[r2SCAN+rVV10] C12H8CdN2O5 (space group #2): average atomic basin volume of nitrogen from Bader analysis = 12.9 Å³, average atomic basin volume of hydrogen from Bader analysis = 5.0 Å³, average atomic basin volume of cadmium from Bader analysis = 14.6 Å³, average atomic basin volume of carbon from Bader analysis = 8.9 Å³, average atomic basin volume of oxygen from Bader analysis = 16.6 Å³
[DFT (r2SCAN)] Al3Mn4V2 (space group #164) (remark: metallic, and in good metals electrons carry most of the heat): K/μ = 1.59, longitudinal sound velocity vL = 5.98 km s⁻¹, S-wave velocity VS = 3.50 km s⁻¹, average acoustic velocity = 3.88 km s⁻¹, T_Debye = 479 K, κph,min = 1.2 W m⁻¹ K⁻¹
[DFT (r2SCAN)] GeLa2Zn7 (space group #115): partial DOS of La 5d states at EF per eV and La atom = 0.98, partial DOS of La 4f states at EF per eV and La atom = 0.091, partial DOS of Zn 3d states at EF per eV and Zn atom = 0.010, partial DOS of Ge 4s states at EF per eV and Ge atom = 0.024, partial DOS of Ge 4p states at EF per eV and Ge atom = 0.31
[DFT (r2SCAN)] Hf5Sn3Ge (space group P63/mcm): calculated band-gap energy = 0.0 eV